zinc blende ZnO, variable-cell relaxation to zero stress
functional: r2SCAN+rVV10
average effective coordination number of Zn: 4.0
average bond length of Zn: 1.966 Å
average effective coordination number of O: 4.0
average bond length of O: 1.966 Å

polar orthorhombic (Pca21) ZrO2 with Ge on 6.25% of the cation sites, (001) film at -1% biaxial strain, one quasi-random Zr30Ge2O64 cell, uniform polarization reversal with oxygen crossing the cation planes, through Pbcm
functional: HSE06 on r2SCAN+rVV10 geometries
calculated VBM–CBM gap (at the transition state): 5.20 eV

one indium atom incorporated in delta-phase Ni2Si at the silicon lattice site 0.6 Å below the (100) surface terminated by nickel, lattice constants ordered b < a < c, indium displaced from the site upon relaxation
functional: RPBE on rescaled rev-vdW-DF2 geometries
remark: the same calculation in rev-vdW-DF2 missed its lab check on pure metals; run without spin, though it may be magnetic
energy of the impurity at this site relative to the same kind of site 3.5 Å deep (negative means more stable here): -1.02 eV

the reaction Ta(N(CH3)2)* + H* → Ta* + HN(CH3)2* on Si-terminated TaSi2(10-12)
functional: harmonic transition-state theory on r2SCAN+rVV10//rev-vdW-DF2
remark: the same calculation in rev-vdW-DF2 missed its lab check on barriers; the saddle is only one stage's, and another may be higher; DFT didn't follow the whole path
log10 of the forward reaction rate per site in s⁻¹ at unit coverages and 200 °C: -10.7
log10 of the forward reaction rate per site in s⁻¹ at unit coverages and 300 °C: -6.6
log10 of the forward reaction rate per site in s⁻¹ at unit coverages and 400 °C: -3.6
300 °C reverse rate constant per site at unit coverages, log10(k/s⁻¹): 6.2

yttrium-doped AlN, rocksalt phase, doping level 33.3% of cation sites, cell and ions relaxed to zero stress, single Al32Y16N48 SQS cell
functional: r2SCAN+rVV10
average effective coordination number of Al: 4.7
average bond length of Al: 2.006 Å
average effective coordination number of Y: 5.4
average bond length of Y: 2.327 Å
average effective coordination number of N: 4.3
average bond length of N: 2.070 Å

the gas-phase reaction PH2(tBu) + H2O → PH2(OH) + isobutane
functional: ωB97M(2)//PBE0-D3(BJ)
remark: not checked against measurements
ΔrH(298 K): -4.7 kJ mol⁻¹

β-Si3N4(0001) with 6.0 NH2 and 6.0 NH per nm², etch step (*N)2(*NH)Si(OH) + HCl(g) → (*N)2SiCl(OH)···*NH2 (HCl adding across the Si-N back bond (to *NH)), 1.50 nm² cell
functional: r2SCAN+rVV10
remark: not checked against measurements
binding energy of the reactant to the surface (negative if bound): -0.60 eV

Cu2O(100) with 5.6 bridging OH per 100 Å² (model for the native oxide on copper), trichloro(cyclopentadienyl)hafnium adsorbed, 1.43 nm² supercell
functional: transition-state theory on r2SCAN+rVV10
remark: not checked against measurements; includes a rearrangement of the surface
molecular desorption activation energy from the local Arrhenius slope at 250 °C: 1.39 eV
log10(ν_des / s⁻¹) for desorption of the intact molecule at 250 °C: 18.4
log10 k_des (k_des in s⁻¹) for desorption of the intact molecule at 150 °C: 1.9
log10 k_des (k_des in s⁻¹) for desorption of the intact molecule at 250 °C: 5.0
log10 k_des (k_des in s⁻¹) for desorption of the intact molecule at 350 °C: 7.2
log10 k_des (k_des in s⁻¹) for desorption of the intact molecule at 450 °C: 8.7

gaseous RuH(CO)2, name: dicarbonylhydridoruthenium
functional: B2GP-PLYP-D3(BJ)//ωB97X-D3(BJ)
remark: not checked against measurements
ionization energy without geometry relaxation: 8.31 eV
adiabatic IP: 7.41 eV
vertical EA: 1.61 eV
adiabatic electron affinity (AEA): 2.20 eV
anion VDE: 2.57 eV

(100) facet of polar orthorhombic ZrO2 (space group Pca21), polar axis c, with water at a chemical potential of -1.0 eV from a free molecule's energy at 0 K, lowest termination found
functional: r2SCAN+rVV10
remark: this method missed its lab check
surface energy: 1.14 J/m²

free-standing (100) slab of monoclinic (P21/c) Hf0.5Zr0.5O2 with 6 cation layers, alternating Hf and Zr planes, 2 H2O adsorbed per 27 Å² cell on each surface
functional: one-shot HSE06 on r2SCAN+rVV10 orbitals and geometries
remark: not checked against measurements; sensitive to the arrangement of H
ionisation energy change ΔIE from the bare film (bulk band-edge reference, two-face average): -1.07 eV

non-crystalline TiO2 with 4.1 surface OH groups per square nanometer, MoO2Cl2 adsorbed on a full inhibitor layer of aniline (bound by aniline + OH* → C6H6N* + H2O; 2.7 per nm²), 1.46 nm² supercell
functional: transition-state theory on r2SCAN+rVV10
remark: not checked against measurements; one patch of a glass that a learned potential made; with estimated vibrations
molecular desorption activation energy from the local Arrhenius slope at 400 °C: 1.45 eV
log10(ν_des / s⁻¹) for desorption of the intact molecule at 400 °C: 17.5
log10 k_des (k_des in s⁻¹) for desorption of the intact molecule at 250 °C: 3.5
log10 k_des (k_des in s⁻¹) for desorption of the intact molecule at 400 °C: 6.6
log10 k_des (k_des in s⁻¹) for desorption of the intact molecule at 550 °C: 8.6

m-hafnium oxide, Ir_i, total magnetic moment 1 μB for q = 0 and 0 μB for q = -1, metastable configuration at q = -1
functional: HISS
remark: one charge is never the lowest (negative U); the host also self-traps holes; such barriers missed their lab check, and real ones can be far lower
Marcus hole-capture barrier, q = -1: 1.95 eV

InGaZnO4 (R3m) with Zr on 11.1% of the Ga sites (1.4×10²¹ cm⁻³), crystal with Ga and Zn in separate layers, periodic array of neutral dopants, at the undoped r2SCAN lattice, no spin-orbit coupling
functional: DFT (r2SCAN)
remark: the same calculation in HSE06 missed its lab check
calculated Δ(EC − EV) of the pristine host with the same density n of jellium-compensated electrons: -0.002 eV
optical band gap widening (undoped host, same electron concentration, jellium background): 1.355 eV
electron optical mass in the jellium-doped pure host at equal carrier density: 0.465 m0
bare free-carrier plasmon energy of the impurity-free host with the same number of added electrons in jellium: 2.01 eV

electron-impact cracking of MnCl3 gas to MnCl2⁺ + Cl + 2e⁻
functional: ωB97M-V//ωB97X-D3(BJ)
remark: not checked against measurements
thermodynamic energy threshold E_thr at 0 K: 12.36 eV

alpha-gallium oxide [R-3c, #167], Ta_Ga, +2 charge state, 1 × 10²⁰ defects per cm³, excluding scattering by free carriers, isotropic average
functional: r2SCAN + T-matrix and Boltzmann transport
remark: this method missed its lab check on dopants that give free carriers
κL (300 K, defect mass perturbation only): 14.1 W/m-K